Computed values

Calculations on hexagonal ZnO (P63mc) in which Ta substitutes for 1.39% of the Zn (dopant concentration 5.9×10²⁰ cm⁻³) (periodically repeated neutral impurity with 3m point symmetry, at the pure host's r2SCAN lattice constants, SOC not included) with LAK on r²SCAN geometries (remark: the same calculation in HSE06 missed its lab check; another form is close in energy, and other methods may prefer it) yield a rise of the absorption edge (undoped host with as many electrons in rigid bands) of 0.923 eV, an optical effective mass (undoped host with as many electrons in rigid bands) of 0.398 m_e and a unscreened plasma energy (undoped host with as many electrons in rigid bands) of 1.43 eV.
Calculations on the aqueous-phase H2O2 oxidation of the Si-Si bond in a SiF3-Si(GeH3)3 cluster representing SiGe (3 additional explicit water molecules, 1 M etchant, stepwise oxidation) with LC-ωPBE-D3(BJ)/SMD//B3LYP-D4 (remark: this method missed its lab check) yield a Gibbs energy of the reactant complex relative to the separated reactants (25 °C) of 38.6 kJ/mol, a Gibbs energy of the first transition state relative to the separated reactants (Si-O forms and H transfer, 25 °C) of 35.8 kJ/mol, a Gibbs energy of the intermediate relative to the separated reactants (adduct, 25 °C) of 34.1 kJ/mol, a Gibbs energy of the second transition state relative to the separated reactants (2 Si-O bonds form, Si-Si breaks, O-O breaks and H transfer, 25 °C) of 87.7 kJ/mol and a Gibbs energy of the product complex relative to the separated reactants (25 °C) of -487.9 kJ/mol.